MgZr2O5 [Cmcm], temperature: 600, mass of: Mg, mass: 137.3; Boltzmann equation in r2SCAN, with Mg's mass set to 137.3; average lattice thermal conductivity at 600 K (BTE, r2SCAN) with the atomic mass of one element changed 3.45 W m⁻¹ K⁻¹; lattice thermal conductivity along the most conductive direction at 600 K (BTE, r2SCAN, atomic mass of one element changed) 3.90 W m⁻¹ K⁻¹; minimum over directions of the lattice thermal conductivity κ_l at 600 K from r2SCAN Boltzmann transport with mass substitution on one element 3.15 W m⁻¹ K⁻¹; ratio of maximum to minimum directional lattice thermal conductivity at 600 K from the Boltzmann transport equation with r2SCAN and an altered atomic mass for one element 1.24; r2SCAN BTE isotope-pure κ_ph at T = 600 K, averaged over directions, with one element assigned a different mass 3.46 W m⁻¹ K⁻¹; average phonon linewidth-to-frequency ratio at 600 K from the r2SCAN Boltzmann transport equation with the mass of one element modified 5.88 %